## adsorbate-free Mo(110), C atom (bonded to O and Ru, and to 2 Mo of the surface) of intact adsorbed RuCpEt(CO)2, 0.89 nm⁻² coverage
RPBE ΔSCF on r2SCAN+rVV10 geometries results
remark: its lab check passed, but had no case like this
core-level C 1s binding energy (from the Fermi level, calibrated to one measured line): 284.72 eV

## (0001) face of beta-Si3N4 bearing 6.0 NH2 and 6.0 NH species per square nanometre, C atom (in C4H8O; bonded to 2 H and 2 C; one of 2 alike) of reacted butanal (turned into C4H10NO (with NH2 from the slab, on Si)), 0.67 nm⁻² coverage
PBEsol ΔSCF on r2SCAN+rVV10 geometries results
remark: its lab check passed, but had no case like this; other products may be lower
core-level C 1s binding energy (from the vacuum level of the adsorbate-free surface, calibrated to one measured line): 289.31 eV

## bare TiN(100), C atom (bonded to 2 H and 2 C) of intact adsorbed Si(nPr)Cl3, coverage 0.86 per nm²
PBEsol ΔSCF on r2SCAN+rVV10 geometries results
remark: its lab check passed, but had no case like this; at best metastable, as a reacted form is lower; a bond of the surface opens; the hole is probably overscreened in this small cell
core-level C 1s binding energy (from the Fermi level, calibrated to one measured line): 285.76 eV

## (2×2)-O/Ru(0001) (0.25 ML, hcp hollow), C atom (bonded to 2 H, N and C; C-N 1.41 Å, C-C 1.51 Å) of intact adsorbed NEt3, 0.99 nm⁻² coverage
RPBE ΔSCF on r2SCAN+rVV10 geometries results
remark: its lab check passed, but had no case like this
core-level C 1s binding energy (from the Fermi level, calibrated to one measured line): 285.14 eV

## clean NiSi(010) slab (Miller indices referred to the Pnma cell with b shortest), C atom (bonded to H, O and 2 C) of intact adsorbed iPrOH, 0.89 nm⁻² coverage
PBEsol ΔSCF on r2SCAN+rVV10 geometries results
remark: its lab check passed, but had no case like this; the thin slab distorts; the surface is metastable, as it has a lower form
core-level C 1s binding energy (from the Fermi level, calibrated to one measured line): 287.07 eV

## amorphous SiO2 with 4.1 Si-CH3 per nm², surface C atom (bonded to 3 H, and to B of the adsorbate; 1.2 Å above the adsorbate-free surface's top heavy atom) beside reacted BCl3 (split into CH3BCl2 (with CH3 from the slab, with no bond to the surface) and Cl (on Si)), coverage 0.69 per nm²
PBEsol ΔSCF on r2SCAN+rVV10 geometries results
remark: its lab check passed, but had no case like this; one small patch, and a learned potential made the glass; other products may be lower
core-level C 1s binding energy (from the vacuum level of the adsorbate-free surface, calibrated to one measured line): 289.44 eV

## gaseous ethylbenzene (PhEt), C atom (bonded to H and 2 C; the 3rd highest in binding energy of 3 such; one of 2 alike), gas phase, single molecule
RPBE ΔSCF on r2SCAN+rVV10 geometries results
core-level C 1s binding energy (from the vacuum level, calibrated to one measured line): 289.90 eV
core-level C 1s binding-energy shift (relative to C bonded to 4 H in gaseous CH4): -0.94 eV

## HfO2(-111) (monoclinic, clean surface), C atom (bonded to 3 H and C; 1.9 Å above the adsorbate-free surface's top heavy atom; one of 2 alike) of intact adsorbed AlEt3, 0.76 nm⁻² coverage
r2SCAN ΔSCF on r2SCAN+rVV10 geometries results
remark: its lab check passed, but had no case like this
core-level C 1s binding energy (from the vacuum level of the adsorbate-free surface, calibrated to one measured line): 289.71 eV

## bare a-InGaZnO4 surface, C atom (bonded to 3 H and C; C-C 1.53 Å; one of 3 alike) of intact adsorbed SiH3(NiPr2), 0.86 nm⁻² coverage
HSE06 ΔSCF on r2SCAN+rVV10 geometries results
remark: its lab check passed, but had no case like this; one small patch, and a learned potential made the glass; partly dissociated, with a bond stretched by over 18%; at best metastable, as a reacted form is lower; a bond of the surface opens
core-level C 1s binding energy (from the vacuum level of the adsorbate-free surface, calibrated to one measured line): 291.11 eV

## adsorbate-free W(110), C atom (in C8H13Pt; bonded to H and 2 C) of reacted Pt(MeCp)Me3 (split into C8H13Pt (on W) and CH3 (on W)), 0.88 nm⁻² coverage
PBEsol ΔSCF on r2SCAN+rVV10 geometries results
remark: its lab check passed, but had no case like this; other products may be lower
core-level C 1s binding energy (from the Fermi level, calibrated to one measured line): 283.73 eV

## adsorbate-free Ir(111), C atom (bonded to 3 H and C; C-C 1.52 Å; 3.0 Å above the adsorbate-free surface's top heavy atom) of intact adsorbed AlEt3, 0.98 nm⁻² coverage
PBEsol ΔSCF on r2SCAN+rVV10 geometries results
remark: its lab check passed, but had no case like this; partly dissociated, with a bond stretched by over 18%
core-level C 1s binding energy (from the Fermi level, calibrated to one measured line): 284.03 eV

## amorphous Al2O3 bearing 7.2 fluorine atoms per square nanometer, C atom (bonded to 3 H and N; one of 2 alike) of intact adsorbed SiMe3(NMe2), 0.90 nm⁻² coverage
HSE06 ΔSCF on r2SCAN+rVV10 geometries results
remark: its lab check passed, but had no case like this; one small patch, and a learned potential made the glass; the surface is metastable, as it has a lower form; a bond of the surface opens
core-level C 1s binding energy (from the vacuum level of the adsorbate-free surface, calibrated to one measured line): 292.13 eV

## bare Co(0001), C atom (bonded to 3 H and N; one of 4 alike) of intact adsorbed SiMe2(NMe2)2, coverage 1.19 per nm²
r2SCAN ΔSCF on r2SCAN+rVV10 geometries results
remark: its lab check passed, but had no case like this; the hole is probably overscreened in this small cell
core-level C 1s binding energy (from the Fermi level, calibrated to one measured line): 285.83 eV

## pristine p(2×2)-reconstructed Si(100) with buckled dimers, C atom (bonded to H, N and 2 C; one of 2 alike) of intact adsorbed SiH3(NiPr2), 0.85 nm⁻² coverage
PBEsol ΔSCF on r2SCAN+rVV10 geometries results
remark: its lab check passed, but had no case like this; at best metastable, as a reacted form is lower
core-level C 1s binding energy (from the vacuum level of the adsorbate-free surface, calibrated to one measured line): 291.14 eV

## clean RuAl(110), C atom (bonded to 2 H and C, and to Ru of the surface) of intact adsorbed GaEt3, 1.00 nm⁻² coverage
PBEsol ΔSCF on r2SCAN+rVV10 geometries results
remark: its lab check passed, but had no case like this; partly dissociated, with a bond stretched by over 18%; at best metastable, as a reacted form is lower
core-level C 1s binding energy (from the Fermi level, calibrated to one measured line): 283.96 eV

## pristine C54 TiSi2(001), C atom (in C4F3; bonded to F and C, and to Si of the surface) of reacted hexafluorobutadiene (split into C4F3 (on Si and Ti) and 3 × F (on Ti)), 0.64 nm⁻² coverage
r2SCAN ΔSCF on r2SCAN+rVV10 geometries results
remark: its lab check passed, but had no case like this; the thin slab distorts; the surface is metastable, as it has a lower form; other products may be lower
core-level C 1s binding energy (from the Fermi level, calibrated to one measured line): 285.10 eV